Computed values

Formula; Symmetry; Theory; Calculated smallest valence-to-conduction band separation at the same k-point [eV]
K₂SrSnI₆; P2₁/m; r²SCAN; 2.65